First-principles data

Within PET-MAD-S 1.6 (machine-learned potential), a tetragonal SnPt2(100) slab (space group I4/mmm, no. 139) (9.8 Å slab) is found to have a surface energy of 1.47 J/m2. a monoclinic AlWO4(010) slab (space group P2_1/c, no. 14) (6.8 Å slab) was studied in TM (remark: doubtful: it includes the strain energy of another functional's geometry), where its surface energy equals 1.27 J/m2. Within HSE03, a monoclinic RuO2(110) slab (space group C2/m, no. 12) (9.0 Å slab) (remark: doubtful: it includes the strain energy of another functional's geometry) is found to have a surface energy of 1.60 J/m2. Within r²SCAN, a trigonal FeRuSrO6(11-20) slab (space group P312, no. 149) (7.6 Å slab) is found to have a surface energy of 0.71 J/m2.